## baddeleyite-type HfO2, Nb_Hf-Sn_Hf, charge -2, spin 1/2, about C1 symmetry, nucleus: Hf with 7 O at 2.05 to 2.23 Å, 3.39 Å from the atom with the most spin
PBEsol on HSE06 geometries results
remark: hardly checked against measurements for such a metal; the isotropic part lacks core polarization
¹⁷⁷Hf isotropic hyperfine parameter a_iso: 19.4 MHz
¹⁷⁷Hf dipolar HFC A_dip (A∥ = A_iso + 2A_dip): 0.37 MHz